Q: What does SevenNet-l3i5 (machine-learned potential) give for InSc2Y2N5 (R3m, #160)?
A: The GH is 98.49 GPa, the E_VRH is 250.1 GPa, the elastic constant C11 is 324.3 GPa, the elastic constant C12 is 119.3 GPa, the elastic constant C13 is 104.5 GPa and the elastic constant C33 is 322.4 GPa.

Task: estimate the MACE-MPA-0 (machine-learned potential) result for HfSi2 (hafnium disilicide) (Fddd, #70).
Answer: GH 86.67 GPa, E_VRH 216.6 GPa, Voigt-Reuss-Hill Poisson ratio ν_VRH 0.249, longitudinal wave speed cL in a polycrystal 5.677 km/s, aggregate shear-wave velocity VS 3.281 km/s and elastic Debye temperature θD 429.1 K

Task: estimate the PET-OMAD-S (machine-learned potential) result for ZrSe2 (P21/c).
Answer: GH 34.40 GPa, E_VRH 85.82 GPa, Voigt-Reuss-Hill Poisson ratio ν_VRH 0.247, longitudinal wave speed cL in a polycrystal 4.082 km/s, aggregate shear-wave velocity VS 2.365 km/s and elastic Debye temperature θD 277.1 K

Q: What does GFN1-xTB (tight binding) give for B2NP (P-6m2) (remark: doubtful: it relaxed to a cell whose proportions differ from the given one's by over 8%)?
A: The GH is 17.53 GPa, the E_VRH is 49.89 GPa, the elastic constant C11 is 401.4 GPa, the elastic constant C12 is 393.5 GPa, the elastic constant C13 is 12.06 GPa and the elastic constant C33 is 30.54 GPa.